crystal  symmetry  functional  DOS within ~0.2 eV of EF [states/eV per atom]  spin polarization P close to the Fermi level [%]  largest local magnetic moment (spin contribution) [Bohr magnetons]
ScMnGe  P4/nmm, tetragonal  r2SCAN meta-GGA  0.490  -52.35  3.890